Formula; System; Theory; Remark; Result
clean ruthenium (101̄0) surface; "reaction Hf(NMe2)4 → Hf(NMe2)3* + NMe2* (Hf(NMe2)4 = tetrakis(dimethylamido)hafnium) at a full inhibitor layer of aniline (bound by aniline → C6H6N* + ½ H2; 3.3 per nm²), 10 Pa gas pressure, 0.92 nm² cell"; transition-state theory on r2SCAN+rVV10; "not checked against measurements; crowded by its periodic images; r2SCAN+rVV10's magnetism here may be an artefact; the inhibitors move aside, over an unknown barrier; the product can fall back, so it assumes a further step that takes 1 s; with estimated vibrations"; "log10 of the net rate per site in s⁻¹, ignoring competing reactions (150 °C) -34.9; log10 of the net rate per site in s⁻¹, ignoring competing reactions (250 °C) -32.1; log10 of the net rate per site in s⁻¹, ignoring competing reactions (350 °C) -30.1"
clean TiN(100) surface; "reaction LaCp3 → C15H14La* + H* (by C-H scission, on the surface's metal atoms; LaCp3 = tris(cyclopentadienyl)lanthanum) at a full inhibitor layer of aniline (bound by aniline → C6H6N* + ½ H2; 4.5 per nm²), less one molecule per cell,, 10 Pa gas pressure, 1.78 nm² cell"; transition-state theory on rev-vdW-DF2//r2SCAN+rVV10; "not checked against measurements; assumes that the H is carried off; other bonds change too; with estimated vibrations"; "log10 of the net rate per site in s⁻¹, ignoring competing reactions (150 °C) -3.2; log10 of the net rate per site in s⁻¹, ignoring competing reactions (250 °C) -2.8; log10 of the net rate per site in s⁻¹, ignoring competing reactions (350 °C) -2.5"
amorphous SiO2 with 4.1 OH per nm²; "reaction O-H* + Ru(EtCp)2 → O-Ru(EtCp)* + EtCpH (Ru(EtCp)2 = bis(ethylcyclopentadienyl)ruthenium) at a full inhibitor layer of acetic acid (bound by AcOH + OH* → C2H3O2* + H2O; 3.4 per nm²), less one molecule per cell,, 1.45 nm² cell, gas at 10 Pa"; transition-state theory on optB88-vdW//r2SCAN+rVV10; "not checked against measurements; one patch of a glass that a learned potential made; the slab has a lower form; with estimated vibrations"; "log10 of the net rate per site in s⁻¹, ignoring competing reactions (150 °C) -13.7; log10 of the net rate per site in s⁻¹, ignoring competing reactions (250 °C) -11.7"
clean copper (100) surface; reaction Ru(EtCp)2 → Ru(EtCp)* + EtCp* (Ru(EtCp)2 = bis(ethylcyclopentadienyl)ruthenium), 10 Pa gas pressure, 1.01 nm² cell; transition-state theory on r2SCAN+rVV10; "this method missed its lab check on sticking probabilities; crowded by its periodic images; with estimated vibrations"; "log10 of the net rate per site in s⁻¹, ignoring competing reactions (150 °C) -7.8; log10 of the net rate per site in s⁻¹, ignoring competing reactions (250 °C) -5.8; log10 of the net rate per site in s⁻¹, ignoring competing reactions (350 °C) -5.0; log10 of the net rate per site in s⁻¹, ignoring competing reactions (450 °C) -4.3"
amorphous HfO2 with 6.7 OH per nm²; "reaction O-H* + HfCpCl3 → O-HfCl3* + CpH (HfCpCl3 = trichloro(cyclopentadienyl)hafnium) at a full inhibitor layer of butanethiol (bound by BuSH + OH* → C4H9S* + H2O; 3.3 per nm²), less one molecule per cell,, 1.19 nm² cell, gas at 10 Pa"; transition-state theory on optB88-vdW//r2SCAN+rVV10; "not checked against measurements; one patch of a glass that a learned potential made; with estimated vibrations"; "log10 of the net rate per site in s⁻¹, ignoring competing reactions (150 °C) -3.7; log10 of the net rate per site in s⁻¹, ignoring competing reactions (250 °C) -0.6; log10 of the net rate per site in s⁻¹, ignoring competing reactions (350 °C) -0.1"
bare W(110); "reaction Hf(NO3)4 → HfN4O12* (with its ring open) at a full inhibitor layer of aniline (bound by aniline → C6H6N* + ½ H2; 2.7 per nm²), 1.48 nm² cell, gas at 10 Pa"; transition-state theory on rev-vdW-DF2//r2SCAN+rVV10; "not checked against measurements; from a constrained structure, not a true saddle; the adsorbed precursor is ionized, so this holds only at about one per cell; the inhibitors move aside, over an unknown barrier; with estimated vibrations"; "log10 of the net rate per site in s⁻¹, ignoring competing reactions (150 °C) 4.1; log10 of the net rate per site in s⁻¹, ignoring competing reactions (250 °C) 4.0; log10 of the net rate per site in s⁻¹, ignoring competing reactions (350 °C) 4.0"